At the r2SCAN meta-GGA level, AgCuGa2Te3S in Cm (+1.5% biaxial strain in the (001) plane) (remark: doubtful: the gap is so narrow that the bands may be crossed or inverted) shows a calculated minimum vertical band gap of 0.032 eV.

According to PET-OMAD-S (machine-learned potential), Hg3PbS2Te2 in Amm2, No. 38 has a formation energy from the elements of -0.18 eV/atom.

At the HISS level, ordered InP0.5Sb0.5 in P3m1, No. 156 shows a calculated minimum vertical band gap of 0.244 eV.

According to HSE06 hybrid DFT, CuPS in Pnma (remark: doubtful) has a calculated minimum vertical band gap of 0.721 eV.

At the HSE06 hybrid DFT level, merenskyite (palladium ditelluride) (ε = +2% along [11-20], all other strain components zero) shows a calculated band gap Eg of 0.00 eV. Measurements on unstrained PdTe2 (C6, P-3m1) find a band gap of 0 eV (a metal, no gap).

According to DFT (PBEsol), monoclinic copper germanium sulfide in Cc, No. 9 (+0.75% (001) biaxial strain) has a lowest Γ-point phonon frequency excluding acoustic modes (imaginary reported as negative) of 65.75 cm⁻¹.

At the HSE06 hybrid DFT level, TaV in Pm-3m (1 + 1 superlattice) shows a calculated band gap Eg of 0.00 eV.

At the SevenNet-l3i5 (machine-learned potential) level, TaTi3O7 in C2221, No. 20 (remark: without LO-TO splitting) shows a top zone-centre optical mode of 616 cm⁻¹.